Computed values

The (001) surface plane of B20 AuBe (t_film = 7.0 Å) was studied in PET-MAD-S 1.6 (machine-learned potential), where its surface energy equals 1.20 J/m2.
Within PET-OMat-S (machine-learned potential), the (11-20) surface plane of hexagonal close-packed yttrium (t_film = 7.2 Å) is found to have a surface energy of 0.91 J/m2.
Within DFT-r2SCAN, the (100) surface plane of Ni3Fe (I4/mmm, no. 139) (t_film = 7.0 Å) (remark: doubtful: it includes the strain energy of another functional's geometry) is found to have a surface energy of 2.58 J/m2.
The (010) surface plane of In3Ga2As5 (Cm, no. 8) (t_film = 6.4 Å) was studied in PET-OMAD-S (machine-learned potential), where its surface energy equals 0.57 J/m2.
The (001) surface plane of TiMo (P2_1/m, no. 11) (t_film = 15.2 Å) was studied in EAM (force field), where its surface energy equals 1.68 J/m2.
Within DFT-PBEsol, the (010) surface plane of SnSiO4 (Cmmm, no. 65) (t_film = 9.7 Å) is found to have a surface energy of 1.34 J/m2.
The (11-20) surface plane of Pb2SeTe (R-3m, no. 166) (t_film = 4.4 Å) was studied in DFT (LDA), where its surface energy equals 0.38 J/m2.
Within DFT-PBE, the (11-20) surface of GeS (R3m) (9.4 Å film) is found to have a surface energy of 0.22 J/m2.
The (111) surface plane of L12 FePd3 (Pm-3m, no. 221) (t_film = 9.0 Å) was studied in EAM (force field), where its surface energy equals 1.57 J/m2.
The (100) surface of CuSn4AuBi4 (C2) (9.9 Å film) was studied in DFT-r2SCAN (remark: doubtful: it includes the strain energy of another functional's geometry), where its surface energy equals 0.30 J/m2.
Within CHGNet 0.3.0 (machine-learned potential), the (100) surface plane of ε-Ag3Sn (t_film = 7.2 Å) is found to have a surface energy of 0.30 J/m2.
The (110) surface plane of zinc-blende gallium nitride (t_film = 8.0 Å) was studied in WC (remark: doubtful: it includes the strain energy of another functional's geometry), where its surface energy equals 2.01 J/m2.
The (10-10) surface plane of palladium silicide (P-62m, no. 189) (t_film = 22.2 Å) was studied in PET-OMAD-S (machine-learned potential), where its surface energy equals 1.69 J/m2.
Within PET-OMat-S (machine-learned potential), the (010) surface of Ga2AlN3 (Imm2) (9.5 Å film) is found to have a surface energy of 1.75 J/m2.
The (10-10) surface plane of nickel monoaluminide (R-3m, no. 166) (t_film = 7.0 Å) was studied in DFT-PBE (remark: doubtful: it includes the strain energy of another functional's geometry), where its surface energy equals 1.62 J/m2.
The (11-20) surface plane of GaAl2AsSb2 (P3m1, no. 156) (t_film = 6.4 Å) was studied in DFT-PBE, where its surface energy equals 0.54 J/m2.
Within DFT-PBEsol, the (110) surface plane of chalcopyrite cadmium tin arsenide (I-42d, no. 122) (t_film = 4.3 Å) is found to have a surface energy of 0.47 J/m2.
Within DFT-PBE, the (11-20) surface plane of InGaNAs (P3m1, no. 156) (t_film = 3.8 Å) is found to have a surface energy of 0.36 J/m2.
The (11-20) surface plane of Al3P2As (P3m1, no. 156) (t_film = 3.9 Å) was studied in DFT-PBEsol, where its surface energy equals 0.75 J/m2.
The (101) surface plane of Th2Al (I4/mcm, no. 140) (t_film = 6.7 Å) was studied in DFT-r2SCAN, where its surface energy equals 1.29 J/m2.
Within PET-OMAD-S (machine-learned potential), the (11-20) surface plane of Hg2SSe (P3m1, no. 156) (t_film = 6.4 Å) is found to have a surface energy of 0.18 J/m2.
Within PET-OMat-S (machine-learned potential), the (110) surface plane of WNi (P4/mmm, no. 123) (t_film = 5.6 Å) is found to have a surface energy of 2.84 J/m2.
Within DFT-r2SCAN, the (11-20) surface of η-Hf3N2 (R-3m) (6.4 Å film) is found to have a surface energy of 2.69 J/m2.
The (11-20) surface plane of Li2NbBiO6 (R-3, no. 148) (t_film = 7.8 Å) was studied in DFT-PBEsol, where its surface energy equals 1.09 J/m2.